DFT results

- Si on Hf's site near the interface of monoclinic HfO2(001) on amorphous SiO2, 5.8 Å into the monoclinic HfO2 layer from interface 1, 7-fold coordinated by O: hybrid DFT (HSE06) (remark: one site in one model) net spin moment of the cell at charge +2 0.00 μ_B, distance from the Si atom to its nearest bonded neighbor, O, in the +2 charge state 1.683 Å, IAO atomic charge of Si for the defect in charge state +2 1.68 e
- near-interface W_Si in the Si4O5N2/Si(001) system, layer: amorphous Si4O5N2, distance from interface 2: 1.4 Å, bonded atoms: 1 N + 3 O: hybrid DFT (HSE06) (remark: one site in one model) net spin moment of the cell at charge +2 0.00 μ_B, distance from the W atom to its nearest bonded neighbor, O, in the +2 charge state 1.755 Å, IAO atomic charge of W for the defect in charge state +2 1.66 e
- an O vacancy near the interface of monoclinic ZrO2(001) on amorphous SiO2, 0.6 Å into the amorphous SiO2 from interface 2, at a site bonded to 1 Si + 1 Zr: hybrid DFT (HSE06) (remark: one site in one model) net spin moment of the cell at charge +1 1 μ_B, shortest Si–Zr separation across the vacancy, charge state +1 3.73 Å, highest Hirshfeld atomic spin density, on Si, q = +1 0.56 μ_B
- an In vacancy near the interface of Al2O3 on In-terminated InP(001), 3.5 Å into the InP from interface 1, the upper cation-terminated (001) face of InP against Al2O3, at a site bonded to 4 P: hybrid DFT (HSE06) (remark: one site in one model; the defect moves or rebonds away from this site) net spin moment of the cell at charge 0 1 μ_B, shortest P···P separation across the vacancy, charge state 0 2.23 Å, highest Hirshfeld atomic spin density, on P, q = 0 0.44 μ_B
- a Si dangling bond (backed by three N) with added S near the interface of Si3N4 on the polar faces of GaN, 1.0 Å into the amorphous Si3N4 from interface 2, the N face, (000-1), of GaN against Si3N4: hybrid DFT (HSE06) (remark: one site in one model) net spin moment of the cell at charge 0 1 μ_B, distance from the S atom to its nearest bonded neighbor, Si, in the 0 charge state 2.089 Å, IAO atomic charge of S for the defect in charge state 0 -0.26 e, highest Hirshfeld atomic spin density, on S, q = 0 0.55 μ_B
- V_O with 2 H added near the interface of Al2O3 on Ga-terminated GaAs(001), 0.1 Å into the amorphous Al2O3 from interface 1, the upper cation-terminated (001) face of GaAs against Al2O3: hybrid DFT (HSE06) (remark: one site in one model; the passivant doesn't stay bonded at the defect) net spin moment of the cell at charge +4 0.00 μ_B
- H interstitial near the interfaces of a HfO2/SiO2/Si(110) gate stack, 1.8 Å into the amorphous SiO2 from interface 1, the upper (110) face of Si against SiO2, bonded to 1 O at charge +1, bonded to 1 Hf + 1 Si at charge -1: hybrid DFT (HSE06) (remark: one site in one model; its depth differs with its charge) net spin moment of the cell at charge -1 0.00 μ_B, distance from the H atom to its nearest bonded neighbor, Si, in the -1 charge state 1.701 Å, IAO atomic charge of H for the defect in charge state -1 -0.26 e
- N on O's site near the interface of amorphous Al2O3 on amorphous InGa3Zn2O8, 2.5 Å into the amorphous InGa3Zn2O8 from interface 1, at a site bonded to 2 Ga + 2 Zn: hybrid DFT (HSE06) (remark: one site in one model) net spin moment of the cell at charge -1 0.00 μ_B, distance from the N atom to its nearest bonded neighbor, Ga, in the -1 charge state 1.840 Å, IAO atomic charge of N for the defect in charge state -1 -1.25 e
- one O2 molecule on free-standing graphene with a six-atom hole (one ring) whose 6 rim atoms each carry one H, in its physisorption well: RPBE-D3(0) on r2SCAN+rVV10 geometries total magnetic moment 1.99 μ_B
- O vacancy with added NH near the interface of amorphous SiO2 on amorphous InGaZnO4, in the amorphous SiO2, 1.6 Å away from interface 1: hybrid DFT (HSE06) (remark: one site in one model) net spin moment of the cell at charge 0 0.00 μ_B
- single phosphorus atom on a pristine suspended single-layer 1H-WSe2 membrane, at the top of the permeation barrier: RPBE-D3(0) on r2SCAN+rVV10 geometries (remark: bonds of the sheet break open) total magnetic moment 1 μ_B
- an O vacancy with added 2 H near the interface of amorphous HfO2 on monolayer WS2, 1.1 Å into the amorphous HfO2 from interface 1: HSE06+D3(BJ) (remark: one site in one model) net spin moment of the cell at charge 0 0.00 μ_B
- an O vacancy with added F near the interface of amorphous ZrO2 on amorphous Al2O3, 0.1 Å into the amorphous Al2O3 from interface 1: hybrid DFT (HSE06) (remark: one site in one model) net spin moment of the cell at charge +3 0.00 μ_B, distance from the F atom to its nearest bonded neighbor, Zr, in the +3 charge state 2.224 Å, IAO atomic charge of F for the defect in charge state +3 -0.53 e
- vanadium on Ti's site in free-standing monolayer TiS3: hybrid DFT (HSE06) (remark: such sites, shapes and spins missed their lab check) M_tot (spin only, q = 0) 1 μ_B, d_min(V–S) in charge state 0 2.44 Å, Bader charge of the V atom in charge state 0 1.58 e, M_tot (spin only, q = -1) 2 μ_B, d_min(V–S) in charge state -1 2.45 Å, Bader charge of the V atom in charge state -1 1.51 e
- regular Si atom (as a self-trapping site) near the interface of SiO2 on the polar faces of 4H-SiC (model 3), a-SiO2/4H-SiC(000-1) C-face, interface 2, 1.9 Å into the a-SiO2, site bonded to 4 O: hybrid DFT (HSE06) (remark: one site in one model) net spin moment of the cell at charge 0 0.00 μ_B
- one Br atom on free-standing monolayer 1H-MoS2 with one S vacancy in the upper face, at the transition state for passing through: rev-vdW-DF2 on r2SCAN+rVV10 geometries (remark: bonds of the sheet break open) total magnetic moment 1 μ_B
- Si dangling bond (backed by two Si and one O) with added S near the interface of SiO2 on Si0.75Ge0.25(001) strained to Si, z = 0.8 Å into Si0.75Ge0.25, with z = 0 at interface 2: hybrid DFT (HSE06) (remark: one site in one model; the passivant also bonds to other atoms) net spin moment of the cell at charge 0 1 μ_B, distance from the S atom to its nearest bonded neighbor, Si, in the 0 charge state 2.143 Å, IAO atomic charge of S for the defect in charge state 0 -0.35 e, highest Hirshfeld atomic spin density, on Si, q = 0 0.39 μ_B
- near-interface Si dangling bond (three N neighbours) with an extra O, Si3N4 on polar-face Al0.25Ga0.75N, N-face (000-1) Al0.25Ga0.75N/a-Si3N4 interface 2, 1.0 Å into the Si3N4: hybrid DFT (HSE06) (remark: one site in one model; the passivant also bonds to other atoms; its rebonding leaves an atom further out short of a bond) net spin moment of the cell at charge +1 0.00 μ_B, distance from the O atom to its nearest bonded neighbor, Si, in the +1 charge state 1.687 Å, IAO atomic charge of O for the defect in charge state +1 -0.89 e
- N replacing O, plus added H, near the interface of an amorphous HfO2 layer on amorphous InGa3Zn2O8, in the amorphous InGa3Zn2O8, 0.6 Å away from interface 1: hybrid DFT (HSE06) (remark: one site in one model) net spin moment of the cell at charge 0 0.00 μ_B
- one F atom on free-standing graphene with a six-atom hole (one ring) whose 6 rim atoms each carry one F, at the top of the permeation barrier: RPBE-D3(0) on r2SCAN+rVV10 geometries (remark: changing places with one of the sheet's atoms may be far easier; changing places with one of the sheet's atoms is probably far easier; the spin state depends on the k-mesh) total magnetic moment 0.91 μ_B
- intralayer Nb interstitial in free-standing monolayer 2H-WSe2: hybrid DFT (HSE06) (remark: the same atoms are lower as another defect; such sites, shapes and spins missed their lab check) M_tot (spin only, q = -1) 0.0 μ_B, d_min(Nb–Se) in charge state -1 2.52 Å, Bader charge of the Nb atom in charge state -1 1.28 e
- In on Si's site with added H near the interface of SiO2 on Si(001) (model 3), 3.4 Å into the Si from interface 1: hybrid DFT (HSE06) (remark: one site in one model; the passivant doesn't stay bonded at the defect; its rebonding leaves an atom further out short of a bond; its depth differs with its charge) net spin moment of the cell at charge -2 0.00 μ_B
- interface-adjacent H interstitial at the coherent In0.5Ga0.5P/GaAs(001) heterointerface, 0.4 Å from interface 1 on the GaAs side, binds 1 P when charged +1 and 1 Ga when charged -1: hybrid DFT (HSE06) (remark: one site in one model; its depth differs with its charge) net spin moment of the cell at charge -1 0.00 μ_B, distance from the H atom to its nearest bonded neighbor, Ga, in the -1 charge state 1.693 Å, IAO atomic charge of H for the defect in charge state -1 -0.20 e
- interstitial Cl near the interface of amorphous Al2O3 on amorphous InGaZnO4, 0.9 Å into the amorphous InGaZnO4 from interface 1, bonded to 1 Ga + 1 Zn at charge +1, bonded to 1 Ga + 1 Zn at charge -1: hybrid DFT (HSE06) (remark: one site in one model; the defect moves or rebonds away from this site) net spin moment of the cell at charge -1 0.00 μ_B, distance from the Cl atom to its nearest bonded neighbor, Ga, in the -1 charge state 2.225 Å, IAO atomic charge of Cl for the defect in charge state -1 -0.27 e
- N on O's site near the interface of Al2O3 on GaN(0001), 1.8 Å into the amorphous Al2O3 from interface 2, the N face, (000-1), of GaN against Al2O3, at a site bonded to 3 Al: hybrid DFT (HSE06) (remark: one site in one model; the defect moves or rebonds away from this site) net spin moment of the cell at charge -1 0.00 μ_B, distance from the N atom to its nearest bonded neighbor, H, in the -1 charge state 1.026 Å, IAO atomic charge of N for the defect in charge state -1 -1.00 e
- Al vacancy near the heterointerface of Al0.5Ga0.5N grown pseudomorphically on GaN(0001), 3.5 Å deep in Al0.5Ga0.5N, from interface 2 (N-polar (000-1) GaN against Al0.5Ga0.5N), 4-fold N coordinated: hybrid DFT (HSE06) (remark: one site in one model) net spin moment of the cell at charge -3 0.00 μ_B, shortest N···N separation across the vacancy, charge state -3 3.55 Å
- a Si dangling bond (backed by three Si) with P in place of the Si near the interface of Al2O3 on Si(001), 0.6 Å into the Si from interface 2, the lower (001) face of Si against Al2O3: hybrid DFT (HSE06) (remark: one site in one model) net spin moment of the cell at charge 0 0.00 μ_B, distance from the P atom to its nearest bonded neighbor, Si, in the 0 charge state 2.286 Å, IAO atomic charge of P for the defect in charge state 0 -0.28 e
- substitutional Ga on an Hf site near the amorphous HfO2/amorphous In3GaZn2O8 interface, a-HfO2 side, 2.0 Å from interface 2, site with 7 O nearest neighbors: hybrid DFT (HSE06) (remark: one site in one model) net spin moment of the cell at charge +1 0.00 μ_B, distance from the Ga atom to its nearest bonded neighbor, O, in the +1 charge state 1.864 Å, IAO atomic charge of Ga for the defect in charge state +1 1.05 e
- near-interface O interstitial in GeO2/Ge(001), 7.6 Å into the Ge from interface 1, bonded to 2 Ge at charge 0: hybrid DFT (HSE06) (remark: one site in one model) net spin moment of the cell at charge 0 0.00 μ_B, distance from the O atom to its nearest bonded neighbor, Ge, in the 0 charge state 1.763 Å, IAO atomic charge of O for the defect in charge state 0 -0.83 e
- near-interface V_P-F defect in a pseudomorphic In0.5Ga0.5As/InP(001) heterostructure, z = 2.3 Å into InP, with z = 0 at interface 1: hybrid DFT (HSE06) (remark: one site in one model) net spin moment of the cell at charge +1 1 μ_B, distance from the F atom to its nearest bonded neighbor, In, in the +1 charge state 2.204 Å, IAO atomic charge of F for the defect in charge state +1 -0.55 e, highest Hirshfeld atomic spin density, on In, q = +1 0.38 μ_B
- Si on Hf's site near the interface of orthorhombic Hf0.5Zr0.5O2(100) on amorphous SiO2, 4.5 Å into the orthorhombic Hf0.5Zr0.5O2 from interface 1, at a site bonded to 7 O: hybrid DFT (HSE06) (remark: one site in one model) net spin moment of the cell at charge -2 0.00 μ_B, distance from the Si atom to its nearest bonded neighbor, O, in the -2 charge state 1.771 Å, IAO atomic charge of Si for the defect in charge state -2 0.81 e
- V_Ga close to the coherent Al0.25Ga0.75N/GaN(0001) heterointerface, Al0.25Ga0.75N strained to GaN, 6.2 Å inside GaN from its Ga-polar (0001) interface with Al0.25Ga0.75N (interface 1), bonded to 4 N: hybrid DFT (HSE06) (remark: one site in one model) net spin moment of the cell at charge 0 3 μ_B, shortest N···N separation across the vacancy, charge state 0 3.44 Å, highest Hirshfeld atomic spin density, on N, q = 0 0.68 μ_B